DFT results

crystal	symmetry	method	result
Sc₆InBi	#123	DFT (r2SCAN)	Bader volume averaged over Sc sites 17.7 Å³; Bader volume averaged over In sites 40.4 Å³; Bader volume averaged over Bi sites 42.1 Å³
Au3AlSn2	Pm	DFT (r2SCAN)	average Bader charge of Au -1.03 e; average Bader charge of Al 1.82 e; average Bader charge of Sn 0.63 e